Relaxed structures from a DFT study of HCHO adsorbed on Mo(110) precovered with 1.7 PhEt per nm²

They can include metastable forms and reference structures, such as a clean host or a free molecule. Learned potentials proposed many of the starting structures, and made any amorphous part.

A slab (C25H32Mo100O), relaxed in rev-vdW-DF2 with the first 50 atoms held:
158
Lattice="13.6343 0 0 -4.5448 12.8545 0 0 0 25" pbc="T T F"
Mo 0 0 6
Mo 2.727 0 6
Mo 5.454 0 6
Mo 8.181 0 6
Mo 10.907 0 6
Mo -0.909 2.571 6
Mo 1.818 2.571 6
Mo 4.545 2.571 6
Mo 7.272 2.571 6
Mo 9.998 2.571 6
Mo -1.818 5.142 6
Mo 0.909 5.142 6
Mo 3.636 5.142 6
Mo 6.363 5.142 6
Mo 9.089 5.142 6
Mo -2.727 7.713 6
Mo 0 7.713 6
Mo 2.727 7.713 6
Mo 5.454 7.713 6
Mo 8.181 7.713 6
Mo -3.636 10.284 6
Mo -0.909 10.284 6
Mo 1.818 10.284 6
Mo 4.545 10.284 6
Mo 7.272 10.284 6
Mo 0.909 1.286 8.226
Mo 3.636 1.286 8.226
Mo 6.363 1.286 8.226
Mo 9.089 1.286 8.226
Mo 11.816 1.286 8.226
Mo 0 3.856 8.226
Mo 2.727 3.856 8.226
Mo 5.454 3.856 8.226
Mo 8.181 3.856 8.226
Mo 10.907 3.856 8.226
Mo -0.909 6.427 8.226
Mo 1.818 6.427 8.226
Mo 4.545 6.427 8.226
Mo 7.272 6.427 8.226
Mo 9.999 6.427 8.226
Mo -1.818 8.998 8.226
Mo 0.909 8.998 8.226
Mo 3.636 8.998 8.226
Mo 6.363 8.998 8.226
Mo 9.089 8.998 8.226
Mo -2.727 11.569 8.226
Mo 0 11.569 8.226
Mo 2.727 11.569 8.226
Mo 5.454 11.569 8.226
Mo 8.181 11.569 8.226
Mo 8.189 0.002 10.445
Mo 4.538 2.57 10.425
Mo 12.718 2.573 10.442
Mo 6.358 5.144 10.437
Mo 9.076 5.119 10.429
Mo 8.191 7.706 10.447
Mo -3.633 10.286 10.438
Mo -0.894 10.299 10.45
Mo 1.831 10.284 10.431
Mo 2.728 0.005 10.451
Mo 13.628 0.008 10.466
Mo 1.801 2.588 10.468
Mo 7.244 2.575 10.461
Mo 9.995 2.555 10.462
Mo -1.806 5.135 10.469
Mo 3.647 5.127 10.459
Mo 0.89 5.154 10.454
Mo -2.722 7.718 10.452
Mo -0.012 7.723 10.475
Mo 2.723 7.706 10.454
Mo 5.465 7.71 10.454
Mo 4.542 10.296 10.462
Mo 7.29 10.273 10.461
Mo 6.37 12.847 10.458
Mo 0.928 12.851 10.47
Mo 6.353 1.283 12.543
Mo 9.054 1.268 12.549
Mo 2.718 3.856 12.54
Mo 1.806 6.393 12.548
Mo 9.979 6.407 12.53
Mo 3.632 1.292 12.561
Mo 8.177 3.844 12.631
Mo 10.893 3.861 12.636
Mo 4.534 6.439 12.637
Mo -0.88 6.494 12.646
Mo -1.859 9.017 12.607
Mo 3.665 8.991 12.639
Mo 6.403 9.025 12.552
Mo 8.227 11.521 12.57
Mo -2.732 11.552 12.593
Mo -0.021 11.576 12.645
Mo 5.503 11.561 12.564
Mo 0.918 1.288 12.652
Mo 11.813 1.261 12.719
Mo 5.426 3.838 12.725
Mo -0.025 3.882 12.74
Mo 7.264 6.422 12.72
Mo 0.942 9.024 12.676
Mo 9.131 8.977 12.654
Mo 2.749 11.585 12.723
C 10.467 7.747 14.331
O -1.735 7.779 14.302
H 10.151 6.671 14.588
C -0.326 1.268 14.787
C 0.504 2.47 14.761
C 11.277 2.68 14.782
C 6.885 3.78 14.775
C 12.108 3.881 14.774
C 7.753 4.949 14.782
C 4.906 5.257 14.764
C 5.771 6.431 14.783
C 2.424 8.973 14.756
C 3.263 10.167 14.763
C 0.401 10.392 14.764
C 1.241 11.585 14.757
C 11.881 1.382 14.938
C -0.085 3.787 14.941
C 5.451 3.922 14.937
C 7.197 6.273 14.931
C 0.995 9.088 14.896
C 2.679 11.486 14.932
H 0.131 0.34 15.142
H 1.531 2.365 15.128
H 7.31 2.839 15.138
H 10.243 2.778 15.125
H 8.78 4.813 15.134
H 11.658 4.807 15.146
H 3.878 5.388 15.122
H 5.349 7.374 15.143
H 2.87 8.034 15.103
H 4.29 10.061 15.131
H -0.631 10.492 15.11
H 0.787 12.512 15.123
H 10.07 8.36 15.162
H 11.327 0.581 15.426
H 7.77 7.047 15.442
H 0.416 8.286 15.354
H 7.582 0.654 15.541
H 1.688 4.833 15.534
H 5.041 1.91 15.551
H 3.633 2.971 15.554
H 0.212 5.803 15.605
H 4.466 12.47 15.585
C 4.709 2.933 15.806
C 0.62 4.798 15.819
C 3.384 12.494 15.813
C 4.907 3.196 17.305
C 0.485 4.479 17.314
C 3.149 12.239 17.307
H 0.917 3.493 17.546
H 2.076 12.294 17.55
H 5.972 3.13 17.577
H 4.552 4.202 17.578
H -0.572 4.464 17.618
H 3.509 11.241 17.597
H 8.221 0.13 17.922
H 4.354 2.462 17.91
H 1.005 5.232 17.925

A slab (C25H32Mo100O), relaxed in rev-vdW-DF2 with the first 50 atoms held:
158
Lattice="13.6343 0 0 -4.5448 12.8545 0 0 0 25" pbc="T T F"
Mo 0 0 6
Mo 2.727 0 6
Mo 5.454 0 6
Mo 8.181 0 6
Mo 10.907 0 6
Mo -0.909 2.571 6
Mo 1.818 2.571 6
Mo 4.545 2.571 6
Mo 7.272 2.571 6
Mo 9.998 2.571 6
Mo -1.818 5.142 6
Mo 0.909 5.142 6
Mo 3.636 5.142 6
Mo 6.363 5.142 6
Mo 9.089 5.142 6
Mo -2.727 7.713 6
Mo 0 7.713 6
Mo 2.727 7.713 6
Mo 5.454 7.713 6
Mo 8.181 7.713 6
Mo -3.636 10.284 6
Mo -0.909 10.284 6
Mo 1.818 10.284 6
Mo 4.545 10.284 6
Mo 7.272 10.284 6
Mo 0.909 1.286 8.226
Mo 3.636 1.286 8.226
Mo 6.363 1.286 8.226
Mo 9.089 1.286 8.226
Mo 11.816 1.286 8.226
Mo 0 3.856 8.226
Mo 2.727 3.856 8.226
Mo 5.454 3.856 8.226
Mo 8.181 3.856 8.226
Mo 10.907 3.856 8.226
Mo -0.909 6.427 8.226
Mo 1.818 6.427 8.226
Mo 4.545 6.427 8.226
Mo 7.272 6.427 8.226
Mo 9.999 6.427 8.226
Mo -1.818 8.998 8.226
Mo 0.909 8.998 8.226
Mo 3.636 8.998 8.226
Mo 6.363 8.998 8.226
Mo 9.089 8.998 8.226
Mo -2.727 11.569 8.226
Mo 0 11.569 8.226
Mo 2.727 11.569 8.226
Mo 5.454 11.569 8.226
Mo 8.181 11.569 8.226
Mo 5.464 0.005 10.437
Mo -0.902 2.568 10.447
Mo 7.283 2.57 10.441
Mo 9.063 5.128 10.428
Mo 5.472 7.716 10.433
Mo -0.902 10.301 10.415
Mo 6.367 12.834 10.449
Mo 2.722 0.007 10.478
Mo 8.181 0.011 10.457
Mo 13.621 0 10.46
Mo 1.806 2.595 10.456
Mo 4.559 2.563 10.472
Mo 10.015 2.552 10.469
Mo -1.808 5.133 10.482
Mo 3.635 5.122 10.45
Mo 6.341 5.139 10.461
Mo 0.904 5.151 10.457
Mo -2.717 7.708 10.452
Mo -0.002 7.714 10.473
Mo 2.744 7.696 10.454
Mo 8.188 7.723 10.472
Mo -3.626 10.286 10.463
Mo 1.803 10.291 10.452
Mo 4.55 10.288 10.476
Mo 7.301 10.28 10.457
Mo 3.604 1.301 12.58
Mo 9.106 1.264 12.579
Mo 5.482 3.838 12.596
Mo 8.184 3.821 12.561
Mo 2.736 3.853 12.576
Mo 10.863 3.876 12.596
Mo 1.794 6.434 12.583
Mo 9.98 6.382 12.588
Mo -1.806 9.022 12.597
Mo 0.97 9.004 12.564
Mo 3.612 8.99 12.573
Mo -2.718 11.536 12.575
Mo 8.21 11.547 12.59
Mo 5.483 11.562 12.566
Mo 6.365 1.26 12.696
Mo 11.833 1.279 12.689
Mo -0.026 3.854 12.715
Mo 4.553 6.428 12.681
Mo 7.283 6.387 12.736
Mo -0.859 6.47 12.675
Mo 6.416 8.968 12.691
Mo 9.147 8.956 12.652
Mo 0.026 11.56 12.677
Mo 2.778 11.561 12.746
Mo 0.942 1.269 12.754
O -1.672 7.789 14.294
C 10.531 7.762 14.342
C 4.723 0.407 14.58
C 12.024 3.023 14.59
H 10.209 6.694 14.635
C 4.68 8.108 14.57
H 3.832 1.031 14.832
C 0.833 2.843 14.834
C 5.718 5.888 14.804
H 3.779 8.718 14.822
C 1.216 11.043 14.836
C 7.176 0.244 14.892
C 13.047 0.788 14.875
C 6.001 1.064 14.874
C 0.733 1.391 14.932
C 11.865 1.595 14.874
H 11.127 3.636 14.851
C -0.332 3.699 14.884
C 7.039 6.499 14.932
C 4.506 6.675 14.854
C 7.122 7.946 14.945
C 5.957 8.763 14.874
C 2.537 11.65 14.935
C 0.006 11.825 14.857
H 5.639 4.841 15.137
H 8.111 0.692 15.247
H 1.778 3.277 15.19
H 10.166 8.397 15.17
H 1.135 9.998 15.169
H -2.124 11.726 15.193
H 8.419 12.6 15.21
H 10.949 1.222 15.335
H 2.406 6.692 15.282
H 8.037 8.396 15.335
H 5.966 9.754 15.335
H 1.53 0.849 15.446
H 6.014 2.04 15.363
H 7.834 5.925 15.413
H 3.335 11.091 15.43
H -1.16 5.572 15.532
H 3.202 5.128 15.55
H -1.245 10.238 15.565
C -1.187 11.337 15.649
H 0.593 5.465 15.686
C 3.329 6.218 15.68
C -0.339 4.891 15.817
C -1.127 11.754 17.125
C 3.474 6.558 17.17
H -1.095 12.85 17.229
C -0.495 4.472 17.286
H 3.569 7.645 17.318
H 12.203 3.913 17.44
H 0.337 3.823 17.601
H 4.37 6.081 17.594
H -0.225 11.347 17.607
H 2.598 6.212 17.739
H -2.006 11.386 17.675
H -0.511 5.352 17.946

A slab (C25H32Mo100O), relaxed in rev-vdW-DF2 with the first 50 atoms held:
158
Lattice="13.6343 0 0 -4.5448 12.8545 0 0 0 25" pbc="T T F"
Mo 0 0 6
Mo 2.727 0 6
Mo 5.454 0 6
Mo 8.181 0 6
Mo 10.907 0 6
Mo -0.909 2.571 6
Mo 1.818 2.571 6
Mo 4.545 2.571 6
Mo 7.272 2.571 6
Mo 9.998 2.571 6
Mo -1.818 5.142 6
Mo 0.909 5.142 6
Mo 3.636 5.142 6
Mo 6.363 5.142 6
Mo 9.089 5.142 6
Mo -2.727 7.713 6
Mo 0 7.713 6
Mo 2.727 7.713 6
Mo 5.454 7.713 6
Mo 8.181 7.713 6
Mo -3.636 10.284 6
Mo -0.909 10.284 6
Mo 1.818 10.284 6
Mo 4.545 10.284 6
Mo 7.272 10.284 6
Mo 0.909 1.286 8.226
Mo 3.636 1.286 8.226
Mo 6.363 1.286 8.226
Mo 9.089 1.286 8.226
Mo 11.816 1.286 8.226
Mo 0 3.856 8.226
Mo 2.727 3.856 8.226
Mo 5.454 3.856 8.226
Mo 8.181 3.856 8.226
Mo 10.907 3.856 8.226
Mo -0.909 6.427 8.226
Mo 1.818 6.427 8.226
Mo 4.545 6.427 8.226
Mo 7.272 6.427 8.226
Mo 9.999 6.427 8.226
Mo -1.818 8.998 8.226
Mo 0.909 8.998 8.226
Mo 3.636 8.998 8.226
Mo 6.363 8.998 8.226
Mo 9.089 8.998 8.226
Mo -2.727 11.569 8.226
Mo 0 11.569 8.226
Mo 2.727 11.569 8.226
Mo 5.454 11.569 8.226
Mo 8.181 11.569 8.226
Mo 2.722 0.01 10.44
Mo 4.536 2.579 10.441
Mo 9.987 2.576 10.439
Mo 0.893 5.137 10.449
Mo 6.367 5.101 10.426
Mo 0.003 7.694 10.447
Mo 2.722 7.72 10.443
Mo -3.643 10.31 10.412
Mo 5.443 0.014 10.472
Mo 10.892 0.006 10.463
Mo -0.91 2.575 10.477
Mo 1.829 2.575 10.463
Mo 7.277 2.551 10.462
Mo 9.1 5.147 10.486
Mo 3.612 5.15 10.47
Mo 11.796 5.162 10.453
Mo 5.448 7.719 10.468
Mo 8.178 7.717 10.455
Mo 10.888 7.727 10.471
Mo -0.899 10.28 10.47
Mo 1.845 10.278 10.455
Mo 4.561 10.293 10.461
Mo 7.271 10.295 10.462
Mo -4.533 12.846 10.451
Mo 3.62 12.846 10.45
Mo -1.808 9.022 12.546
Mo 6.345 1.301 12.585
Mo 11.83 1.285 12.574
Mo 5.418 3.839 12.56
Mo -0.007 3.887 12.569
Mo 2.705 3.863 12.592
Mo 4.572 6.402 12.593
Mo 7.185 6.413 12.594
Mo -0.942 6.46 12.579
Mo 6.414 8.984 12.647
Mo 9.098 9.041 12.611
Mo 0.036 11.564 12.575
Mo 2.722 11.574 12.585
Mo 5.469 11.56 12.584
Mo 8.157 11.582 12.59
Mo 0.872 1.314 12.749
Mo 3.61 1.266 12.715
Mo 9.076 1.294 12.685
Mo 8.133 3.871 12.74
Mo 10.867 3.881 12.696
Mo 1.818 6.448 12.7
Mo 10.006 6.488 12.675
Mo 0.873 9.008 12.748
Mo 3.642 8.994 12.689
Mo -2.75 11.575 12.67
O 9.149 7.787 14.293
C 7.712 7.768 14.351
C 10.744 2.159 14.579
C 3.423 7.265 14.584
C -1.159 12.336 14.582
H 7.383 6.713 14.664
H 11.636 1.536 14.827
C 2.351 1.701 14.839
C 0.973 7.455 14.82
H -0.264 11.718 14.834
C 3.565 0.912 14.878
C 1.03 1.093 14.932
C 9.467 1.498 14.868
C 8.297 2.314 14.914
C 10.909 3.591 14.875
C 8.385 3.758 14.943
C 9.7 4.375 14.869
C 2.139 6.596 14.867
H 4.311 6.644 14.855
C 3.587 8.692 14.875
C 1.082 8.907 14.928
C 2.406 9.5 14.877
C -2.438 11.679 14.858
C -3.609 12.498 14.87
H 2.427 2.728 15.212
H -0.597 3.662 15.174
H 9.779 5.411 15.222
H 0.028 7.024 15.179
H 7.345 8.419 15.165
H 2.495 10.543 15.207
H 9.081 12.048 15.202
H 9.459 0.51 15.332
H 7.366 1.867 15.269
H 4.501 9.062 15.343
H -2.467 10.681 15.301
H 7.569 4.315 15.41
H 0.281 9.452 15.434
H 5.601 0.782 15.504
H 0.245 1.64 15.458
H 2.998 4.746 15.493
C 12.116 4.067 15.649
H 1.23 4.809 15.643
H -1.45 5.166 15.558
H 4.9 2.408 15.652
C 4.687 1.333 15.799
C 2.152 5.397 15.788
C 12.083 3.66 17.128
H 12.037 2.565 17.238
C 4.37 1.052 17.274
C 2.296 5.79 17.265
H 3.219 6.366 17.432
H -0.374 12.836 17.438
H 3.477 1.611 17.596
H 11.198 4.083 17.627
H 1.449 6.414 17.589
H -0.655 4.018 17.657
H 5.208 1.346 17.923
H 2.33 4.898 17.91

A slab (C25H32Mo100O), relaxed in rev-vdW-DF2 with the first 50 atoms held:
158
Lattice="13.6343 0 0 -4.5448 12.8545 0 0 0 25" pbc="T T F"
Mo 0 0 6
Mo 2.727 0 6
Mo 5.454 0 6
Mo 8.181 0 6
Mo 10.907 0 6
Mo -0.909 2.571 6
Mo 1.818 2.571 6
Mo 4.545 2.571 6
Mo 7.272 2.571 6
Mo 9.998 2.571 6
Mo -1.818 5.142 6
Mo 0.909 5.142 6
Mo 3.636 5.142 6
Mo 6.363 5.142 6
Mo 9.089 5.142 6
Mo -2.727 7.713 6
Mo 0 7.713 6
Mo 2.727 7.713 6
Mo 5.454 7.713 6
Mo 8.181 7.713 6
Mo -3.636 10.284 6
Mo -0.909 10.284 6
Mo 1.818 10.284 6
Mo 4.545 10.284 6
Mo 7.272 10.284 6
Mo 0.909 1.286 8.226
Mo 3.636 1.286 8.226
Mo 6.363 1.286 8.226
Mo 9.089 1.286 8.226
Mo 11.816 1.286 8.226
Mo 0 3.856 8.226
Mo 2.727 3.856 8.226
Mo 5.454 3.856 8.226
Mo 8.181 3.856 8.226
Mo 10.907 3.856 8.226
Mo -0.909 6.427 8.226
Mo 1.818 6.427 8.226
Mo 4.545 6.427 8.226
Mo 7.272 6.427 8.226
Mo 9.999 6.427 8.226
Mo -1.818 8.998 8.226
Mo 0.909 8.998 8.226
Mo 3.636 8.998 8.226
Mo 6.363 8.998 8.226
Mo 9.089 8.998 8.226
Mo -2.727 11.569 8.226
Mo 0 11.569 8.226
Mo 2.727 11.569 8.226
Mo 5.454 11.569 8.226
Mo 8.181 11.569 8.226
Mo 2.724 0.013 10.446
Mo 7.258 2.581 10.432
Mo 0.913 5.142 10.426
Mo 2.722 7.722 10.44
Mo 8.159 7.704 10.447
Mo 4.543 10.298 10.444
Mo 9.99 10.293 10.433
Mo 0.89 12.848 10.448
Mo 0.008 0.002 10.452
Mo 8.161 0.007 10.472
Mo 1.812 2.581 10.46
Mo 4.547 2.556 10.457
Mo 9.988 2.57 10.468
Mo 12.699 2.587 10.47
Mo 3.643 5.139 10.479
Mo 6.383 5.138 10.452
Mo 9.109 5.14 10.464
Mo -1.812 5.165 10.453
Mo 0.013 7.698 10.462
Mo 5.44 7.728 10.472
Mo 10.887 7.727 10.451
Mo -0.906 10.284 10.479
Mo 1.83 10.285 10.462
Mo 7.274 10.267 10.464
Mo 6.387 12.833 10.456
Mo 9.095 1.247 12.539
Mo 0.878 1.293 12.572
Mo 3.619 1.295 12.592
Mo -0.005 3.834 12.605
Mo 2.698 3.848 12.582
Mo 4.57 6.412 12.575
Mo 7.263 6.439 12.579
Mo 9.999 6.422 12.581
Mo -0.951 6.467 12.568
Mo -1.813 8.98 12.588
Mo 6.346 9.029 12.594
Mo -0.01 11.59 12.569
Mo 2.7 11.572 12.586
Mo 5.417 11.568 12.576
Mo 6.359 1.302 12.697
Mo 11.84 1.311 12.651
Mo 8.14 3.856 12.677
Mo 10.919 3.901 12.72
Mo 1.803 6.438 12.689
Mo 3.61 8.999 12.695
Mo 9.079 9.007 12.673
Mo -2.762 11.577 12.695
Mo 8.148 11.606 12.746
Mo 5.406 3.874 12.759
Mo 0.872 9.024 12.757
O 11.299 2.573 14.375
C 12.221 3.629 14.509
C 7.968 2.096 14.58
C 3.37 7.158 14.58
C -3.009 9.763 14.62
H -0.35 3.251 14.656
H 8.853 1.471 14.837
C 5.52 2.307 14.827
H 4.257 6.53 14.831
C 0.93 7.388 14.845
C 8.162 9.967 14.775
C 6.678 1.438 14.86
C 8.143 3.518 14.866
C 5.642 3.756 14.937
C 6.972 4.339 14.878
C 2.077 6.512 14.865
C 3.555 8.582 14.875
C 1.057 8.834 14.947
H -2.129 9.135 14.882
C 9.332 9.128 14.852
C 2.388 9.408 14.907
C -2.858 11.195 14.874
C 8.241 11.429 14.921
C -4.047 12.001 14.865
H 7.211 9.52 15.105
H 0.588 0.182 15.218
H 4.572 1.879 15.186
H 7.072 5.379 15.214
H -0.026 6.962 15.182
H 9.074 3.875 15.307
H 11.953 4.31 15.333
H 2.712 4.487 15.256
H 9.275 8.15 15.333
H 2.494 10.432 15.269
H 4.475 8.925 15.352
H 0.263 9.399 15.444
H -1.956 11.573 15.361
H 2.951 12.413 15.45
H 4.856 4.305 15.46
H 6.191 11.76 15.476
H 11.754 0.341 15.599
H 1.186 12.526 15.637
H 1.027 4.821 15.651
C 2.041 5.252 15.7
C 6.675 0.23 15.77
C 7.197 12.108 15.788
C 6.87 0.606 17.245
C 2.436 5.501 17.163
H 3.459 5.901 17.236
C 7.404 11.829 17.283
H 7.82 1.142 17.391
H 7.362 10.749 17.495
H 6.057 1.262 17.593
H 1.758 6.231 17.631
H 8.386 12.197 17.617
H 2.392 4.569 17.747
H 6.63 12.326 17.887
H 2.338 12.564 17.884

A slab (C24H30Mo100), relaxed in rev-vdW-DF2 with the first 50 atoms held:
154
Lattice="13.6343 0 0 -4.5448 12.8545 0 0 0 25" pbc="T T F"
Mo 0 0 6
Mo 2.727 0 6
Mo 5.454 0 6
Mo 8.181 0 6
Mo 10.907 0 6
Mo -0.909 2.571 6
Mo 1.818 2.571 6
Mo 4.545 2.571 6
Mo 7.272 2.571 6
Mo 9.998 2.571 6
Mo -1.818 5.142 6
Mo 0.909 5.142 6
Mo 3.636 5.142 6
Mo 6.363 5.142 6
Mo 9.089 5.142 6
Mo -2.727 7.713 6
Mo 0 7.713 6
Mo 2.727 7.713 6
Mo 5.454 7.713 6
Mo 8.181 7.713 6
Mo -3.636 10.284 6
Mo -0.909 10.284 6
Mo 1.818 10.284 6
Mo 4.545 10.284 6
Mo 7.272 10.284 6
Mo 0.909 1.286 8.226
Mo 3.636 1.286 8.226
Mo 6.363 1.286 8.226
Mo 9.089 1.286 8.226
Mo 11.816 1.286 8.226
Mo 0 3.856 8.226
Mo 2.727 3.856 8.226
Mo 5.454 3.856 8.226
Mo 8.181 3.856 8.226
Mo 10.907 3.856 8.226
Mo -0.909 6.427 8.226
Mo 1.818 6.427 8.226
Mo 4.545 6.427 8.226
Mo 7.272 6.427 8.226
Mo 9.999 6.427 8.226
Mo -1.818 8.998 8.226
Mo 0.909 8.998 8.226
Mo 3.636 8.998 8.226
Mo 6.363 8.998 8.226
Mo 9.089 8.998 8.226
Mo -2.727 11.569 8.226
Mo 0 11.569 8.226
Mo 2.727 11.569 8.226
Mo 5.454 11.569 8.226
Mo 8.181 11.569 8.226
Mo 5.463 0 10.436
Mo -0.903 2.564 10.444
Mo 7.286 2.573 10.438
Mo 3.638 5.122 10.45
Mo 5.464 7.711 10.434
Mo -0.904 10.28 10.435
Mo 1.799 10.289 10.45
Mo 7.289 10.286 10.448
Mo 6.362 12.837 10.448
Mo 2.724 0.003 10.478
Mo 8.177 0.011 10.458
Mo 13.622 0 10.461
Mo 1.811 2.59 10.454
Mo 4.563 2.565 10.469
Mo 10.012 2.557 10.469
Mo -1.809 5.13 10.464
Mo 6.346 5.14 10.462
Mo 0.918 5.151 10.45
Mo 9.069 5.153 10.455
Mo -2.72 7.707 10.451
Mo 0.007 7.71 10.462
Mo 2.741 7.7 10.463
Mo 8.175 7.725 10.461
Mo -3.627 10.277 10.466
Mo 4.542 10.289 10.475
Mo 3.612 1.3 12.58
Mo 9.103 1.265 12.584
Mo 5.487 3.848 12.592
Mo 8.195 3.837 12.571
Mo 2.743 3.852 12.577
Mo 10.857 3.891 12.602
Mo -0.915 6.433 12.597
Mo 1.808 6.425 12.581
Mo 10.04 6.422 12.597
Mo -1.805 8.992 12.586
Mo 0.919 8.982 12.587
Mo 3.604 9.002 12.579
Mo 9.117 8.972 12.59
Mo -2.716 11.533 12.579
Mo 5.481 11.57 12.565
Mo 8.197 11.555 12.584
Mo 6.371 1.267 12.687
Mo 11.835 1.288 12.687
Mo -0.008 3.844 12.691
Mo 4.561 6.428 12.686
Mo 7.309 6.402 12.743
Mo 6.389 8.977 12.686
Mo 2.767 11.547 12.748
Mo 0.03 11.565 12.696
Mo 0.948 1.261 12.754
C 4.742 0.437 14.587
C 12.03 3.054 14.58
C 4.745 8.154 14.576
H 3.853 1.061 14.842
C 0.838 2.873 14.836
H 11.134 3.671 14.837
C 5.759 5.922 14.819
H 3.854 8.775 14.833
C 7.198 0.278 14.884
C 13.051 0.821 14.893
C 6.022 1.094 14.87
C 0.736 1.423 14.94
C 11.871 1.628 14.873
C -0.325 3.729 14.863
C 7.084 6.519 14.934
C 4.555 6.721 14.858
C 7.192 7.963 14.909
C 6.031 8.796 14.87
C 1.242 11.077 14.856
C 2.562 11.684 14.939
C 0.029 11.856 14.872
H 8.135 0.73 15.23
H 1.785 3.311 15.184
H 5.67 4.88 15.162
H 1.164 10.033 15.193
H -2.095 11.77 15.239
H 8.422 12.637 15.234
H 10.951 1.261 15.331
H 6.039 2.078 15.342
H 2.459 6.766 15.308
H 8.136 8.399 15.255
H 6.059 9.784 15.334
H 1.535 0.88 15.449
H -1.124 5.658 15.367
H 7.884 5.943 15.405
H 3.364 11.13 15.433
H 3.238 5.193 15.577
H 0.623 5.511 15.592
H -1.225 10.279 15.599
C -0.329 4.973 15.725
C 3.38 6.283 15.7
C -1.155 11.377 15.683
C -0.551 4.653 17.21
C 3.544 6.63 17.186
C -1.069 11.794 17.158
H 3.513 0.036 17.26
H 3.653 7.716 17.327
H 12.122 4.138 17.365
H 0.246 3.998 17.593
H 4.439 6.144 17.605
H -0.161 11.384 17.626
H -1.94 11.43 17.722
H -0.558 5.574 17.813
H 2.67 6.297 17.766
